Computed values

## Si0.935N0.065:H glass (23 at.% H, mass density 2.150 g cm⁻³)
r²SCAN+rVV10 results
remark: a learned potential made the glass
pressure (p): 2.1 GPa

## carbon glass (mass density 3.079 g cm⁻³)
r²SCAN+rVV10 results
remark: a learned potential made the glass
pressure (p): 4.4 GPa

## amorphous C61H26Si13 at 2.072 g/cm³
r²SCAN+rVV10 results
remark: a learned potential made the glass
pressure (p): 2.5 GPa

## Si0.472N0.528:H glass (6.2 at.% H, mass density 2.8 g cm⁻³)
r²SCAN+rVV10 results
remark: a learned potential made the glass
pressure (p): -3.4 GPa

## amorphous C66H34 at 1.743 g/cm³
r²SCAN+rVV10 results
remark: a learned potential made the glass
pressure (p): 2.3 GPa

## amorphous B39H35N26 at 2.630 g/cm³
r²SCAN+rVV10 results
remark: a learned potential made the glass; the glass is under strong stress
pressure (p): 33.0 GPa

## SiBCN glass (atomic ratio Si:B:C:N = 18:49:6:27, mass density 2.467 g cm⁻³)
r²SCAN+rVV10 results
remark: a learned potential made the glass
pressure (p): -1.1 GPa

## a-SiCN:H (49 at.% Si, 12 at.% C, 15 at.% N and 24 at.% H, density 2.322 g/cm³)
r²SCAN+rVV10 results
remark: a learned potential made the glass
pressure (p): 0.0 GPa

## Si0.317C0.683:H glass (18 at.% H, mass density 2.434 g cm⁻³)
r²SCAN+rVV10 results
remark: a learned potential made the glass
pressure (p): 1.3 GPa

## Si0.5C0.5:H glass (24 at.% H, mass density 2.109 g cm⁻³)
r²SCAN+rVV10 results
remark: a learned potential made the glass
pressure (p): -5.9 GPa

## C:H glass (9 at.% H, mass density 2.375 g cm⁻³)
r²SCAN+rVV10 results
remark: a learned potential made the glass
pressure (p): 3.3 GPa

## SiN glass (atomic ratio Si:N = 86:14, mass density 2.344 g cm⁻³)
r²SCAN+rVV10 results
remark: a learned potential made the glass
pressure (p): -1.3 GPa